Compound; Space group; System; Theory; Remark; Result
Pt5Se4; P21/c; -; optB88-vdW; -; DOS within ~0.4 eV of EF 0.334 states/eV per atom
AlB2As3; P-3m1; 3 GPa; PBE+D3(BJ); -; DOS within ~0.4 eV of EF 0.329 states/eV per atom
TiWN2; P-6m2; P-6m2 ordered phase, 25% dissimilar pairs; r2SCAN; -; "DOS within ~0.4 eV of EF 0.192 states/eV per atom; E − E(P-6m2 order, 8% unlike pairs) -192.0 meV/atom"
WMoIrO9; P4mm; 12 GPa; PBE; doubtful: the average over energy may be far from the value at the Fermi level itself, and can even change the other way; DOS within ~0.4 eV of EF 0.258 states/eV per atom
Li8VO6; R-3; -; LDA; doubtful; "DOS within ~0.4 eV of EF 0.245 states/eV per atom; spin polarization near the Fermi level 97.77 %"
Ti3C2Si; P63/mmc; -1.5% biaxial strain in the (0001) plane; PBE; -; "DOS within ~0.4 eV of EF 0.314 states/eV per atom; strain energy 7.094 meV/atom; mean in-plane stress (negative in compression) -6.269 GPa"
Ruddlesden–Popper Sr3Ir2O7; Ccce; uniaxial [100] strain of +2%; PBEsol; doubtful; DOS within ~0.4 eV of EF 0.512 states/eV per atom
CoRh2CuAl8; Cmmm; keeping the TiRh2CuAl8 lattice; PBE; -; DOS within ~0.4 eV of EF 0.422 states/eV per atom
Ti3V2Ge3; P63/mcm; uniaxial [0001] strain of +1.6%; LDA (VWN); -; DOS within ~0.4 eV of EF 0.779 states/eV per atom
Ga8N5As3; P3m1; -; SCAN; -; DOS within ~0.4 eV of EF 0.182 states/eV per atom
MnFePd; I4mm; -; PBEsol; -; "DOS within ~0.4 eV of EF 1.185 states/eV per atom; largest on-site spin moment 2.580 μ_B"
Ti3Ta3Al2C4; P-3m1; -1.6% biaxial strain in the (11-20) plane; optB88-vdW; -; DOS within ~0.4 eV of EF 0.291 states/eV per atom
GaSc2B3Sb6; P3m1; keeping the GaAl2B3Sb6 lattice; PBEsol; -; DOS within ~0.4 eV of EF 0.388 states/eV per atom
AgCu5Al6; Pmmm; -; r2SCAN+SOC; -; DOS within ~0.4 eV of EF 0.253 states/eV per atom
WV3SeTe7; Pm; -1% biaxial strain parallel to (001); r2SCAN; -; DOS within ~0.4 eV of EF 0.608 states/eV per atom
Ta2NbN3; Imm2; uniaxial [001] strain of +3.6%; r2SCAN; -; DOS within ~0.4 eV of EF 0.064 states/eV per atom
Pt4S3Se5; P3m1; -; PBE+D3(BJ); -; DOS within ~0.4 eV of EF 0.210 states/eV per atom
NbWMo2Se8; Pmm2; +3% biaxial strain parallel to (010); r2SCAN; doubtful; DOS within ~0.4 eV of EF 0.253 states/eV per atom
W2Re2Se7Te; Pm; -; LDA; -; DOS within ~0.4 eV of EF 0.175 states/eV per atom
Nb3MoS8; Pmm2; +2% uniaxial strain along [001]; rev-vdW-DF2; doubtful; DOS within ~0.4 eV of EF 0.575 states/eV per atom
hexagonal Laves phase HfAl2; -; -; PBE; -; DOS within ~0.4 eV of EF 0.361 states/eV per atom
Hf3NbO8; Pm-3m; -; PBE; doubtful: the average over energy may be far from the value at the Fermi level itself, and can even change the other way; DOS within ~0.4 eV of EF 0.328 states/eV per atom
CuMnV2Te7; C2; -; r2SCAN+rVV10; -; "DOS within ~0.4 eV of EF 0.521 states/eV per atom; spin polarization near the Fermi level 22.16 %; largest on-site spin moment 3.752 μ_B"
TiTaNbAl9; Fmm2; [001]–[010] shear strain: +3%; r2SCAN; -; "DOS within ~0.4 eV of EF 0.252 states/eV per atom; strain energy 4.962 meV/atom; stress in shear 3.400 GPa"